Calculated properties

Q: What does r²SCAN give for a Ga atom (bonded to 4 O; 3.58 Å from the defect) at interstitial H (charge -1; as a hydroxyl; nearest metals Zn at 2.7 Å, In at 2.7 Å, Ga at 3.0 Å, Ga at 3.1 Å and In at 3.2 Å) in low-density a-InGaZnO₄ (ρ = 5.24 g/cm³) (remark: such values missed their lab check; a learned potential made the glass; metals trap two of the electrons, and in HSE06 such forms are almost never as stable as charge +1; includes a lasting rearrangement of the glass; the sign means little, as η is near 1)?
A: The C_Q(⁷¹Ga) is -17.9 MHz and the η (EFG) is 0.91.